DFT results

When tetrakis(tert-butoxo)hafnium adsorbed on a full inhibitor layer of acetylacetone (enol) (bound by Hacac + OH* → C5H7O2* + H2O; 3.3 per nm²) on amorphous HfO2 with 6.7 OH/nm² (cell footprint 1.19 nm²) is calculated with transition-state theory on r²SCAN+rVV10 (remark: not checked against measurements; crowded by its periodic images; one patch of a glass that a learned potential made; with estimated vibrations), the Arrhenius activation energy of molecular desorption (250 °C) is 0.90 eV, the log10 of the prefactor of molecular desorption in s⁻¹ (250 °C) is 20.8, the log10 of the rate constant of molecular desorption in s⁻¹ (150 °C) is 10.1 and the log10 of the rate constant of molecular desorption in s⁻¹ (250 °C) is 12.1.
When gaseous NbOBr2 (name: dibromooxoniobium) is calculated with binary-encounter-Bethe (BEB) theory on Hartree-Fock orbitals with an ωB97M-V threshold (remark: not checked against measurements; Hartree-Fock's electronic state may differ from DFT's), the total electron-impact ionization cross section at 10 eV is 0.0849 Å², the total electron-impact ionization cross section at 12 eV is 0.264 Å², the total electron-impact ionization cross section at 15 eV is 1.97 Å², the total electron-impact ionization cross section at 20 eV is 5.23 Å², the total electron-impact ionization cross section at 30 eV is 9.15 Å² and the total electron-impact ionization cross section at 50 eV is 12.1 Å².
We ran HISS on interstitial oxygen in amorphous InGaZnO4 quenched at 270 K/ps (at a site where it rests at charge 0 as a peroxide ion, with O bonded to Zn at 2.00 Å, In at 2.09 Å, and O bonded to In at 2.12 Å, Zn at 2.27 Å, Zn at 2.32 Å, Fermi level at the conduction band minimum, against ½O2) (remark: a learned potential made the glass; not checked against measurements, and a related check on crystals missed; a single hole may be bound too weakly; one site in one model; includes a lasting rearrangement of the glass) and found that its formation energy (charge -1) is -0.82 eV.
When the splitting of surface-bound CH2C(C)CH2 into surface-bound CH2CC and CH2 on the nitrogen-terminated (10-11) face of the epsilon phase of TaN is calculated with rev-vdW-DF2 (remark: this method missed its lab check), the activation barrier from the adsorbed reactant is 1.47 eV.
When the reaction O-H* + HfCp(NMe2)3 → O-Hf(C5H5)(NMe2)2* + HNMe2 (HfCp(NMe2)3 = (cyclopentadienyl)tris(dimethylamido)hafnium) at a full inhibitor layer of butanoic acid (bound by nPrCOOH + OH* → C4H7O2* + H2O; 3.4 per nm²), less one molecule per cell, on amorphous SiO2 with 4.1 OH per nm² (1.45 nm² cell, gas at 10 Pa) is calculated with transition-state theory on r²SCAN+rVV10 (remark: not checked against measurements; from a constrained structure, not a true saddle; one patch of a glass that a learned potential made; the separated products may be too high; the slab has a lower form; with estimated vibrations), the log10 of the net rate per site in s⁻¹, ignoring competing reactions (150 °C) is 4.1, the log10 of the net rate per site in s⁻¹, ignoring competing reactions (250 °C) is 4.1 and the log10 of the net rate per site in s⁻¹, ignoring competing reactions (350 °C) is 4.0.
When the step in which adsorbed CH3C(C)CH3 and adsorbed O react to give adsorbed CH3C(C)CH2 and adsorbed OH on Mo(110) is calculated with rev-vdW-DF2 (remark: not checked against measurements), the reaction energy (each species adsorbed separately) is 0.42 eV.
When the reaction cyclo[C(C(C)2)CHCHC(CH2)CHCH]* → cyclo[C(CC)CHCHC(CH2)CHCH]* + C* on Ru(0001) is calculated with rev-vdW-DF2, the C-C distance in the transition state (breaking bond) is 2.39 Å, the magnitude of the transition state's imaginary frequency (rigid slab) is 114 cm-1, the net Bader charge on the adsorbate in the transition state is -1.48 e and the zero-point correction to the forward barrier is -0.08 eV.
We ran r²SCAN on HSE06 geometries on the vacancy–titanium complex (VN–TiSi) in β-Si3N4 (-2 charge state, spin-1/2, at the N site with 3 Si neighbors at an average distance of 1.74 Å, near-Cs symmetry) and found that its net spin on all the N atoms is 0.10 electrons, its net spin on all the Si atoms is 0.11 electrons and its net spin on all the Ti atoms is 0.78 electrons.
When nitrogen incorporated in place of oxygen in an amorphous oxide of In, Ga and Zn in the atomic ratio 1:1:2 (average over sites) is calculated with HSE06 (relaxed in HSE06) (remark: a learned potential made the glass; not checked against measurements, and a related check on crystals missed), the effective correlation energy U is 0.04 eV.
We ran HSE06 hybrid DFT on Li on Mg's site next to a vacancy of O in MgO in Fm-3m (in its lowest form at each charge) (remark: the supercell may bias an open shell's anisotropy; not checked against measurements) and found that its change in formation energy at a hydrostatic volume change of -1.5% (charge 0) is 10 meV, its change in formation energy at a hydrostatic volume change of +1.5% (charge 0) is -18 meV, its change in formation energy at -2% biaxial strain in the (001) plane in the most favourable orientation (charge 0) is -20 meV, its change in formation energy at +2% biaxial strain in the (001) plane in the most favourable orientation (charge 0) is -77 meV, its change in formation energy at -1% strain under uniaxial stress along [110] in the most favourable orientation (charge 0) is 0 meV and its change in formation energy at +1% strain under uniaxial stress along [110] in the most favourable orientation (charge 0) is -15 meV.
When the gas-phase dissociative electron attachment e⁻ + Ta(allyl)Cl4 → Ta(allyl)Cl3 + Cl⁻ is calculated with r²SCAN-D4//ωB97X-D3(BJ) (remark: not checked against measurements), the thermochemical threshold energy at 0 K is -0.19 eV.
When polar orthorhombic Hf0.5Zr0.5O2 with Te substituting for 3.12% of the cations (cell and ions relaxed to zero stress, single Zr16Hf15TeO64 SQS cell, single-domain state, 1 along the long axis, 3 along P measured from the fluorite phase) is calculated with GGA-PBEsol (remark: not checked against measurements), the piezoelectric constant e33 is -1.29 C/m², the piezoelectric constant e31 is -1.56 C/m², the piezoelectric constant e32 is -1.50 C/m², the piezoelectric constant e15 is -0.27 C/m² and the piezoelectric constant e24 is 0.69 C/m².
We ran r2SCAN meta-GGA on a rhodium vacancy (VRh) in RhAl in Pm-3m, #221 (remark: this method missed its lab check on diffusion in compounds) and found that its migration barrier is 3.57 eV and its activation energy of diffusion, formation plus migration (stoichiometric crystal at 300 °C) is 4.42 eV.